First-principles data

ordered In₀.₄Al₀.₆P (Imm2, no. 44) | PET-MAD-S 1.6 (machine-learned potential) | lowest zone-centre optic mode frequency (negative when imaginary) 62.02 1/cm | lattice thermal conductivity at 300 K, averaged over x, y and z 23.85 W/m·K | directionally averaged lattice thermal conductivity at 300 K without isotope scattering 23.90 W/m·K
AcScSeO₆ (P312, no. 149) | r2SCAN meta-GGA | total (electronic + ionic) dielectric constant 15.3
tantalum disulfide (R3̄m, no. 166) | HSE06+D3(BJ) (remark: doubtful: the k-mesh, or the interpolation on it, may be too coarse) | D(E) averaged from about 0.2 eV below to about 0.2 eV above E_F 0.380 states/eV per atom
CaAuZn₂Si (I4mm, no. 107) | r2SCAN meta-GGA | lowest zone-centre optic mode frequency (negative when imaginary) 86.10 1/cm
AuSb (P6₃/mmc, no. 194) | DFT-LDA | heat of formation -0.06 eV/atom
Zn₄SnS₃Se₂ (Imm2, no. 44) | DFT (PBEsol) (remark: without LO-TO splitting) | top zone-centre optical mode 258 1/cm
Ti₃MoIr₂ (Cmmm, no. 65), -0.5% (001) biaxial strain | DFT (PBEsol) | calculated energy gap 0.00 eV
Ga₂BP₃ (P3m1, no. 156) | GLLB-SC | calculated E_g (direct) 1.545 eV
Rb₂MgGeTe₄ (I4̄2m, no. 121), +0.8% (100) biaxial strain | DFT-LDA | volume 33.1 Å3/atom
TiCuB (P3̄m1, no. 164) | r2SCAN meta-GGA | D(E) averaged from about 0.2 eV below to about 0.2 eV above E_F 0.432 states/eV per atom | direction-averaged ω_p 3.164 eV | Drude plasma frequency for light polarized in the basal plane 3.675 eV | c-axis Drude plasma frequency 1.741 eV | bulk resistivity × MFP, directional mean 18.87 10⁻¹⁶ Ω m² | product of resistivity and electron mean free path in the ab plane 14.13 10⁻¹⁶ Ω m²
BaC₂N₂Se₂ (C2/c, no. 15) | HSE06 hybrid DFT | calculated E_g (direct) 4.624 eV
Cd₄ZnSeTe₄ (I4̄m2, no. 119), -0.75% (001) biaxial strain | r2SCAN meta-GGA | lowest zone-centre optic mode frequency (negative when imaginary) 29.32 1/cm